Simulation summary

Within harmonic transition-state theory on optB88-vdW//rev-vdW-DF2, the reaction Ru(EtCp)2* → Ru(cyclo[C(CH2CH3)CCHCHCH])(EtCp)* + H* on Ru(10-15) precovered with 11.8 H per nm² (simulation cell of 1.69 nm² in the surface plane) (remark: the same calculation in rev-vdW-DF2 missed its lab check on clean surfaces' barriers; may be too fast, as any rise to the separated fragments isn't counted) is found to have a log10 of the reactive sticking coefficient at 300 °C, neglecting site blocking by the layer of -0.1.